- ordered Mg0.125Zn0.875Se in F-43m, no. 216, Cr at the Mg position, alloy with an ordered atomic arrangement: HSE06 nearest-neighbour Cr–Se distance, charge state +1 2.43 Å, distance of the Cr atom from the lattice site, charge +1 0.08 Å, nearest-neighbour Cr–Se distance, charge state 0 2.46 Å, distance of the Cr atom from the lattice site, charge 0 0.01 Å, nearest-neighbour Cr–Se distance, charge state -1 2.52 Å, distance of the Cr atom from the lattice site, charge -1 0.01 Å
- cristobalite-like GeSe2 in I-42d, no. 122, Cr interstitial defect: r2SCAN+rVV10 (remark: this charge state isn't settled) nearest-neighbour Cr–Se distance, charge state +2 2.51 Å, nearest-neighbour Cr–Se distance, charge state +1 2.55 Å, nearest-neighbour Cr–Se distance, charge state 0 2.53 Å, nearest-neighbour Cr–Se distance, charge state -3 2.40 Å